hybrid DFT (HSE06) run on 4H-silicon carbide [P63mc, hexagonal], Cl-vacancy pair (ClC–VC) (remark: Cl_C–v_C(+1) has rearranged away from the named sites) finished: pair binding energy for Cl(C)^+ + Vac(C)^0 ⇌ (Cl(C)–Vac(C))^+ (energy released on pairing) = 3.11 eV
r2SCAN+U run on Ba3NiO4 [R-3, rhombohedral], neutral Ni vacancy defect (VNi), Ni-rich chemical potentials finished: defect formation enthalpy ΔHf = 3.1 eV
DFT (r2SCAN) run on CsCl-type IrGa (1 0 0) surface, terminated by half a layer of Ga over Ir finished: surface energy per unit area = 1.4 J/m^2
r2SCAN+rVV10 run on BiAlS3 (1 0 -1) surface [P21/c, monoclinic], terminated by S over S and S, from the bulk band edges finished: electron affinity = 4.1 eV